Simulation summary

* β-Ga2O3 (C2/m) with W on 1.67% of the Ga sites (6.3×10²⁰ cm⁻³), periodic array of neutral dopants, site beside 6 O, at the undoped r2SCAN lattice, site symmetry m, no spin-orbit coupling: LAK on r2SCAN geometries (remark: the same calculation in HSE06 missed its lab check; dopant states pin the Fermi level, so the carrier count is an estimate) optical effective mass along a of the undoped host in the rigid-band approximation at the same electron concentration 0.305 m_0, rigid-band electron optical mass along [010] of the dopant-free host at the same carrier concentration 0.305 m_0, rigid-band optical effective mass of the undoped host along c* at the same electron density 0.295 m_0
* a-InGaO (In:Ga = 3:1), O atom (neighbours Ga at 1.92 Å (which has 5 O), In at 2.11 Å (6 O), In at 2.14 Å (6 O), In at 2.63 Å (6 O); 2.02 Å from the defect) at an O vacancy (charge +1; the missing O was bonded to 3 In and 1 Ga; nearest metals Ga at 1.7 Å, In at 1.9 Å, In at 2.4 Å, In at 3.2 Å and Ga at 3.4 Å): HSE06 on r2SCAN geometries (remark: a learned potential made the glass; it may ionize in a larger cell; this form is never the stable one in HSE06) N$_s$↑ − N$_s$↓ in the atom's PAW sphere 0.005 electrons, n$_p$↑ − n$_p$↓ within the atomic PAW sphere 0.035 electrons
* vapor-phase conversion of MoO2Br2 and AlCl3 into MoO2BrCl and AlBrCl2 by exchange of ligands: collision-limit rate theory on r2SCAN-D4//ωB97X-D3(BJ) (remark: not checked against measurements; no saddle was found, and the real rate may be far lower) log10 of an upper limit on the rate constant (cm³ molecule⁻¹ s⁻¹) at 100 °C in the high-pressure limit -10.0, log10 of an upper limit on the rate constant (cm³ molecule⁻¹ s⁻¹) at 200 °C in the high-pressure limit -9.8, log10 of an upper limit on the rate constant (cm³ molecule⁻¹ s⁻¹) at 300 °C in the high-pressure limit -9.7, log10 of an upper limit on the rate constant (cm³ molecule⁻¹ s⁻¹) at 400 °C in the high-pressure limit -9.7
* melt-quenched amorphous InGaZnO$_4$ (quench rate 270 K/ps), O atom (bonded to 3 In and 1 Zn at 1.89 to 2.32 Å), quenched structure 4, no defects: r2SCAN with semicore states (remark: such values missed their lab check; a learned potential made the glass) ¹⁷O C_Q 2.61 MHz
* interstitial Cl in amorphous In-Ga oxide (In:Ga = 1:2), at a site where it rests at charge -1 as a chloride ion, with Cl bonded to Ga at 2.33 Å, Fermi level at the conduction band minimum, against ½Cl2: HISS (remark: a learned potential made the glass; not checked against measurements; one site in one model; includes a lasting rearrangement of the glass) energy of formation for charge state -1 -0.84 eV
* gas-phase reaction B(OtBu)3 + H2O → B(OH)(OtBu)2 + tBuOH: ωB97M(2)//PBE0-D3(BJ) (remark: not checked against measurements) reaction enthalpy ΔH$_r$ at T = 298 K 0.8 kJ/mol
* a-Si$_3$N$_4$ with 4.3 NH$_2$/nm² and 4.3 NH/nm², reaction Ru(dmbd)(CO)3 → Ru(dmbd)(CO)2* + CO (Ru(dmbd)(CO)3 = tricarbonyl(2,3-dimethylbutadiene)ruthenium) at a full inhibitor layer of acetylacetone (enol) (bound by Hacac + NH2* → C5H7O2* + NH3; 3.4 per nm²), less one molecule per cell,, cell footprint 1.16 nm², gas pressure set to 10 Pa: transition-state theory on ωB97M-V//r2SCAN+rVV10 (remark: not checked against measurements; a higher saddle may lie on the way; a spectator ligand has slipped on or left its metal; from a constrained structure, not a true saddle; its edge-sharing tetrahedra may be unusually reactive; one patch of a glass that a learned potential made; the constraint may raise the top; the slab has a lower form; the true top may be higher; with estimated vibrations) log10(net TOF / s⁻¹) at 150 °C, without competing reactions -33.1, log10(net TOF / s⁻¹) at 250 °C, without competing reactions -26.8, log10(net TOF / s⁻¹) at 350 °C, without competing reactions -22.6
* gas-phase dissociative electron attachment e⁻ + Ir(C5Me5)(C2H4)2 → Ir(C5Me5)(C2H4)⁻ + C2H4: r2SCAN-D4//ωB97X-D3(BJ) (remark: not checked against measurements) thermodynamic threshold energy at 0 K 1.44 eV
* H-terminated Si(100)-(2×1) (one H per dimer atom) vs. a-SiO$_2$ (4.1 OH/nm²), initial uptake of tricarbonyl(trimethylenemethane)ruthenium after the inhibitor butylphosphonic acid (100 Pa; a layer with a one-molecule gap in each cell wherever it stays), at 10 Pa precursor: transition-state theory on rev-vdW-DF2//r2SCAN+rVV10 (no better than guessing on published processes) (remark: this method missed its lab check on sticking probabilities; first steps on ideal surfaces, not a film's selectivity; one patch of a glass that a learned potential made; the reference surface relaxed to a lower form; the slab has a lower form; this approach missed its lab check on selectivity; uptake on H-terminated Si is rough; uptake on SiO2 may be too high) log10 uptake rate ratio (H-terminated Si/SiO$_2$) at 150 °C 1.6, log10 uptake rate ratio (H-terminated Si/SiO$_2$) at 250 °C 1.8
* the gas-phase dissociative electron attachment e⁻ + GeHFCl → GeHCl + F⁻: PBE0-D3(BJ)//ωB97X-D3(BJ) (remark: not checked against measurements) thermodynamic threshold energy at 0 K 0.58 eV
* Pca21-phase ZrO$_2$ with tin on 3.12% of its cation sites and charge-uncompensated vacancies on 1.56% of its O sites, stress-free, one Zr$_{31}$SnO$_{63}$ SQS, monodomain, 1 = long axis, 3 = polarization direction with fluorite as the nonpolar reference: r2SCAN+rVV10 (remark: not checked against measurements) stiffness tensor element c$_{11}$ 356 GPa, stiffness tensor element c$_{22}$ 362 GPa, stiffness tensor element c$_{33}$ 360 GPa, stiffness tensor element c$_{23}$ 119 GPa, stiffness tensor element c$_{13}$ 101 GPa, stiffness tensor element c$_{12}$ 133 GPa
* ordered Hf$_{0.5}$Zr$_{0.5}$O$_2$ (Pc), Y$_\text{Hf}$ defect, μ$_{tot}$(q = +1) = 2 μB, μ$_{tot}$(q = 0) = 1 μB, q = 0 in a metastable atomic configuration: DFT (r2SCAN) (remark: the same atoms are lower as another defect; one charge would lose its carrier to a band; the host itself traps this carrier about as well; this method missed its lab check) E(+/0) - E$_{VBM}$ -0.05 eV, E$_{CBM}$ - E(+/0) 4.52 eV
* gas-phase dissociative ionization e⁻ + Zr(OMe)3(SMe) → Zr(OMe)3 + SMe⁺ + 2 e⁻: PBE0-D3(BJ)//ωB97X-D3(BJ) (remark: not checked against measurements) thermodynamic threshold energy at 0 K 12.68 eV
* indium atom replacing tin in a free-standing 1T-SnS$_2$ monolayer: hybrid DFT (HSE06) ground-state charge for electron chemical potential at midgap -1 e, most positive thermodynamically stable charge 1 e, lowest stable charge state -1 e
* vacancy of N beside a vacancy of N in free-standing monolayer h-BN: hybrid DFT (HSE06) ground-state charge for electron chemical potential at midgap 0.00 e, most positive thermodynamically stable charge 1 e, lowest stable charge state -1 e
* Lu$_5$Ir$_2$ (C2/c), structure optimized with r2SCAN, axes chosen so that a > c > b: r2SCAN + Boltzmann transport with a constant mean free path (remark: not checked against measurements) orbital MR (B ⊥ I, Bλ = 100 T nm, three-axis average) 4.0 %, orbital MR (B ⊥ I, Bλ = 1000 T nm, three-axis average) 79 %, orbital Δρ/ρ (B ∥ I, three-axis average, Bℓ = 100 T nm) 2.1 %, orbital Δρ/ρ (B ∥ I, three-axis average, Bℓ = 1000 T nm) 38 %